First-principles data

Calculations on the 4H-SiC/a-Mg0.5Ta0.5O1.27N0.32 interface with DFT-r2SCAN (remark: a learned potential made the glass) yield an insulator density of 6.313 g/cc and an optical dielectric constant of the insulator of 4.063. Calculations on the WSe2 monolayer/a-Ga0.8Nd0.2O1.5 interface with DFT-r2SCAN (remark: a learned potential made the glass; this method failed its lab check) yield an insulator density of 5.314 g/cc and an optical dielectric constant of the insulator of 3.449. Calculations on amorphous Sm0.6Al0.4O1.5 on 4H-SiC with DFT-r2SCAN (remark: a learned potential made the glass) yield an insulator density of 5.728 g/cc and an optical dielectric constant of the insulator of 3.467. Calculations on the 4H-SiC/a-Si0.8Zr0.2O2 interface with DFT-r2SCAN (remark: a learned potential made the glass) yield an insulator density of 2.627 g/cc and an optical dielectric constant of the insulator of 2.398. With DFT-r2SCAN, we obtain for amorphous Er0.6Si0.4O1.7 on Si (remark: a learned potential made the glass; this method failed its lab check) an insulator density of 6.204 g/cc and an optical dielectric constant of the insulator of 3.076. Calculations on the 4H-SiC/a-Al0.6Ga0.4O1.5 interface with DFT-r2SCAN (remark: a learned potential made the glass) yield an insulator density of 3.702 g/cc and an optical dielectric constant of the insulator of 2.876. With DFT-r2SCAN, we obtain for the Si3Ge/a-Sn0.8Al0.2O1.9 interface (remark: a learned potential made the glass; this method failed its lab check) an insulator density of 5.718 g/cc and an optical dielectric constant of the insulator of 3.851. With DFT-r2SCAN, we obtain for the InP/a-Si0.6Nb0.4O2.2 interface (remark: a learned potential made the glass; this method failed its lab check) an insulator density of 2.787 g/cc and an optical dielectric constant of the insulator of 2.722. With DFT-r2SCAN, we obtain for the GaN/a-TbYO3 interface (remark: a learned potential made the glass) an insulator density of 6.456 g/cc and an optical dielectric constant of the insulator of 3.854. With DFT-r2SCAN, we obtain for the 4H-SiC/a-Be2Ga2O5 interface (remark: a learned potential made the glass) an insulator density of 3.870 g/cc and an optical dielectric constant of the insulator of 2.958. Calculations on amorphous Hf0.8Y0.2O1.38N0.35 on 4H-SiC with DFT-r2SCAN (remark: a learned potential made the glass) yield an insulator density of 8.505 g/cc and an optical dielectric constant of the insulator of 4.667. With DFT-r2SCAN, we obtain for the 4H-SiC/a-Zr0.6Hf0.4O2 interface (remark: a learned potential made the glass) an insulator density of 6.857 g/cc and an optical dielectric constant of the insulator of 4.459. Calculations on the SiGe3/a-La0.7Al0.3O1.5 interface with DFT-r2SCAN (remark: a learned potential made the glass; this method failed its lab check) yield an insulator density of 5.406 g/cc and an optical dielectric constant of the insulator of 3.782. With DFT-r2SCAN, we obtain for amorphous Si0.9Y0.1O1.95 on monolayer WS2 (remark: a learned potential made the glass; this method failed its lab check) an insulator density of 2.461 g/cc and an optical dielectric constant of the insulator of 2.251. Calculations on the InP/a-Al2Si2O7 interface with DFT-r2SCAN (remark: a learned potential made the glass; this method failed its lab check) yield an insulator density of 2.375 g/cc and an optical dielectric constant of the insulator of 2.264. Calculations on amorphous In0.8Si0.2O1.6 on Si with DFT-r2SCAN (remark: a learned potential made the glass; this method failed its lab check) yield an insulator density of 5.724 g/cc and an optical dielectric constant of the insulator of 3.761. With DFT-r2SCAN, we obtain for amorphous Ta2O5 on InGaAs2 (remark: a learned potential made the glass; this method failed its lab check) an insulator density of 6.855 g/cc and an optical dielectric constant of the insulator of 3.909. Calculations on the GaN/a-P0.8Ta0.2O2.5 interface with DFT-r2SCAN (remark: a learned potential made the glass) yield an insulator density of 2.806 g/cc and an optical dielectric constant of the insulator of 2.227. Calculations on the GaN/a-Lu2O3 interface with DFT-r2SCAN (remark: a learned potential made the glass) yield an insulator density of 9.266 g/cc and an optical dielectric constant of the insulator of 3.665. With DFT-r2SCAN, we obtain for the GaN/a-Ga0.7Ta0.3O1.8 interface (remark: a learned potential made the glass) an insulator density of 5.686 g/cc and an optical dielectric constant of the insulator of 3.416. With DFT-r2SCAN, we obtain for the GaAs/a-LaO0.91N0.39 interface (remark: a learned potential made the glass; this method failed its lab check) an insulator density of 5.761 g/cc and an optical dielectric constant of the insulator of 4.998. Calculations on the GaN/a-Y0.9Ti0.1O1.55 interface with DFT-r2SCAN (remark: a learned potential made the glass) yield an insulator density of 4.895 g/cc and an optical dielectric constant of the insulator of 3.899. Calculations on the GaN/a-Si0.6Dy0.4O1.54N0.17 interface with DFT-r2SCAN (remark: a learned potential made the glass) yield an insulator density of 4.846 g/cc and an optical dielectric constant of the insulator of 2.960. With DFT-r2SCAN, we obtain for the WS2 monolayer/a-Si3N4 interface (remark: a learned potential made the glass; this method failed its lab check) an insulator density of 2.773 g/cc and an optical dielectric constant of the insulator of 3.871.